Computed values

Ir(001) on SnO2(101) (rutile structure) was studied in r²SCAN+rVV10 (remark: this method failed a lab check: a work of adhesion's change between two substrates), where its work of separation W_sep equals 2.90 J m⁻², its effective work of adhesion min(W_sep, 2γ_metal) equals 2.90 J m⁻² and its equilibrium wetting angle θeq equals 101 °.